ZnKAs (P63/mmc) by r2SCAN+rVV10 -> G 27.8 GPa, modulus of elasticity in tension 67.0 GPa, Poisson's coefficient ν 0.21, calculated density 3.86 g cm⁻³, bulk modulus B 33.3 GPa, universal anisotropic index 1.3